crystal; system; theory; remark; barrier to permeation (highest point of the easiest path through the glass, relative to the free gas) [eV]; barrier to diffusion (highest point of the easiest path through the glass, relative to the lowest site) [eV]
amorphous SiO₂ structure of typical density obtained via bond-switching moves; one Kr atom, diffusion bottleneck of a single cell, in an Si7O7 ring, centered 2.3 Å from the closest atom of the guest-free glass, closest contact d(Kr–O) = 2.68 Å; rev-vdW-DF2 on r2SCAN+rVV10 geometries; "the same calculation in r2SCAN+rVV10 missed its lab check on average over such films; the glass is a bond-switching model"; 1.57; 1.63